Compound, System, Theory, Remark, Initial-state ΔBE(O 1s) vs. the O mean in the defect-free film [eV], Initial-state ΔBE(O 1s) vs. the same atom without the defect [eV]
amorphous In-Zn oxide (In:Zn = 1:1), "O atom (bonded to 2 In and 2 Zn; 3.20 Å from the defect) at an O vacancy (charge 0; the missing O was bonded to 2 In and 2 Zn; nearest metals In at 1.4 Å, Zn at 1.7 Å, In at 2.6 Å, Zn at 2.7 Å and Zn at 3.0 Å)", r²SCAN, not checked against measurements; a learned potential made the glass; it may ionize in a larger cell; with the core hole its sign may differ, -0.14, -0.06